DFT results

Task: estimate the r²SCAN+rVV10 result for Ba₂EuI₆ (space group P6̄2m).
Answer: enthalpy of formation -2.02 eV/atom

Q: What does r2SCAN give for Ba₇Sc₆Al₂O₁₉ (space group P6₃/mmc)?
A: The enthalpy of formation is -3.44 eV/atom.

Task: estimate the r²SCAN+U result for ZnSc₂VO₆ (space group P1).
Answer: enthalpy of formation -3.02 eV/atom

Task: estimate the r2SCAN result for Ca₂NiCuP₂ (space group P6̄m2).
Answer: enthalpy of formation -1.01 eV/atom

Task: estimate the r2SCAN result for YScMg (space group P4/nmm).
Answer: enthalpy of formation 0.00 eV/atom

Task: estimate the r2SCAN result for CsNa(NO₃)₂ (space group C2/c).
Answer: enthalpy of formation -1.01 eV/atom

Q: What does r²SCAN+U+rVV10 give for MnAuBr₄ (space group P1̄)?
A: The enthalpy of formation is -0.63 eV/atom.

Q: What does r2SCAN give for ZrCr₃Ge₂ (space group P6₃/mmc)?
A: The enthalpy of formation is -0.23 eV/atom.

Task: estimate the r2SCAN result for Ag₃Au₂Bi₂ (space group C2/m).
Answer: enthalpy of formation 0.06 eV/atom

Q: What does r2SCAN give for Ti₂VGa₃ (space group Immm)?
A: The enthalpy of formation is -0.40 eV/atom.

Task: estimate the r2SCAN result for LaNi₅Sn (space group P6₃/mmc).
Answer: enthalpy of formation -0.28 eV/atom

Task: estimate the r2SCAN result for YbCo₂Si₂ (space group I4/mmm).
Answer: enthalpy of formation -0.68 eV/atom

Task: estimate the r2SCAN result for Ca₂RhTaO₆ (space group P2₁/c).
Answer: enthalpy of formation -2.75 eV/atom

Task: estimate the r2SCAN result for HfCuSn₂ (space group P4/nmm).
Answer: enthalpy of formation -0.20 eV/atom

Q: What does r²SCAN+rVV10 give for C4H6N2OS (space group P212121)?
A: The enthalpy of formation is -0.14 eV/atom.

Task: estimate the r2SCAN result for Cs₂AlP₃O₁₀ (space group P2₁/c).
Answer: enthalpy of formation -2.63 eV/atom

Q: What does r2SCAN give for MnFeIrAl (space group F4̄3m)?
A: The enthalpy of formation is -0.45 eV/atom.

Task: estimate the r2SCAN result for CaScHf2N4 (space group Imma).
Answer: enthalpy of formation -1.94 eV/atom

Q: What does r²SCAN+rVV10 give for AuH3SBr3 (space group Pc)?
A: The enthalpy of formation is -0.23 eV/atom.

Q: What does r²SCAN+rVV10 give for MnTeS2 (space group P2/m)?
A: The enthalpy of formation is -0.54 eV/atom.

Task: estimate the r2SCAN result for CaPd2CuAs (space group P4/nmm).
Answer: enthalpy of formation -0.67 eV/atom

Q: What does r²SCAN+rVV10 give for Rb₃La₂YTe₆ (space group C2/m)?
A: The enthalpy of formation is -1.71 eV/atom.

Q: What does r²SCAN+U+rVV10 give for RbBiNiCl₆ (space group P312)?
A: The enthalpy of formation is -1.34 eV/atom.

Task: estimate the r²SCAN+rVV10 result for Rb₂UZr₂Se₆ (space group C2/m).
Answer: enthalpy of formation -1.60 eV/atom

Task: estimate the r2SCAN result for FePt₂Sn₄ (space group R3̄m).
Answer: enthalpy of formation -0.33 eV/atom

Q: What does r2SCAN give for Fe₄Ni₃ (space group I4/mmm)?
A: The enthalpy of formation is -0.02 eV/atom.

Q: What does r2SCAN give for K3Sr3OsO8 (space group R-3m)?
A: The enthalpy of formation is -2.08 eV/atom.

Q: What does r2SCAN give for La₂HfN₂Te₂ (space group I4/mmm)?
A: The enthalpy of formation is -1.82 eV/atom.

Q: What does r2SCAN give for BaMg4Zn (space group Pmma)?
A: The enthalpy of formation is -0.10 eV/atom.

Q: What does r2SCAN give for Cu₅Zn₂Ge (space group I4/mmm)?
A: The enthalpy of formation is -0.03 eV/atom.

Q: What does r2SCAN give for Pd5Au6 (space group Cmmm)?
A: The enthalpy of formation is -0.01 eV/atom.

Q: What does r²SCAN+U give for AgPuO(PO₄) (space group C2/c)?
A: The enthalpy of formation is -2.49 eV/atom.